crystal, space group, case, functional, remark, result
V6TeSe, P-3, -, PBEsol, -, formation enthalpy -0.3 eV per atom
Ta2W3Mo4, P-3m1, -, PET-OMat-S (machine-learned potential), -, volume per atom 16 Å3/atom
ordered NaSr0.5Ca0.5MgSiN3, "C2, no. 5", -, r²SCAN, -, volume per atom 13 Å3/atom
Zr6C3N, "C2, no. 5", -, HSE06, -, calculated VBM–CBM gap 0.0 eV
Na5PO4Te, "P4/nmm, no. 129", -, HSE06, -, calculated Eg^dir 3.739 eV
PbGe6S2Se5, "C2/m, no. 12", -, PET-MAD-S 1.6 (machine-learned potential), without LO-TO splitting, highest optical phonon frequency at Γ 264 cm^-1
Co4NiPt3, "Cm, no. 8", lattice parameters set to Co4PdPt3 values, r²SCAN, -, magnetic moment 1.3 μB per atom
V2InO6, "C2/m, no. 12", biaxially strained by +0.75% in the (001) plane, PBEsol, -, calculated VBM–CBM gap 0.0 eV
Ni2Ge, "P-62m, no. 189", lattice parameters set to Pt2Ge values, HISS+SOC, -, calculated VBM–CBM gap 0.0 eV
Ti2Si2O7, C2/m, +2.25% uniaxial strain along [010], MACE-MPA-0 (machine-learned potential), -, volume per atom 11 Å3/atom
ordered Hg0.2Zn0.8S0.4Te0.6, "R3m, no. 160", biaxially strained by -1% in the (0001) plane, Stillinger-Weber (force field), -, energy relative to the unstrained structure 2.566 meV/atom; average in-plane stress (σxx + σyy)/2 (tensile > 0) -1.647 GPa
Ag3AsO4, P-43n, at 8 GPa, PBEsol, -, electronic DOS in a window of about ±0.4 eV centered on the Fermi energy 0.303 states/eV per atom
Nb2TaMo, "Fm-3m, no. 225", -, PBEsol, without LO-TO splitting, highest optical phonon frequency at Γ 232 cm^-1
BaRu2SbP, "I4mm, no. 107", lattice parameters set to BaRu2AsP values, r²SCAN, -, electronic DOS in a window of about ±0.2 eV centered on the Fermi energy 0.370 states/eV per atom; Hill shear modulus 49.06 GPa; Hill-averaged Young's modulus 127.9 GPa; elastic modulus C11 201.9 GPa; elastic modulus C12 111.2 GPa; elastic modulus C13 87.63 GPa
WZrS2Se2, P3m1, -, MACE-MPA-0 (machine-learned potential), doubtful: it includes the strain energy of another functional's geometry, formation enthalpy -0.9 eV per atom
WNb2S3Se3, "P3m1, no. 156", -, r2SCAN-L, -, calculated VBM–CBM gap 0.0 eV